r2SCAN+U gives cubic CaCu3Co4O12 (Im-3) a bulk modulus of 214 GPa. r2SCAN+U gives RbSr2Cr2F11 (I4/mmm) a mean electron effective mass of 4.80 m_e. r2SCAN meta-GGA gives hexagonal DyCuSn (P63mc) a mean Bader charge (Dy) of 1.51 e, a mean Bader charge (Cu) of -0.61 e and a mean Bader charge (Sn) of -0.91 e. r2SCAN meta-GGA gives tetragonal YPt2GaGe (P4/nmm) a resistivity times mean free path along worst axis of 25.8 ×10⁻¹⁶ Ω m².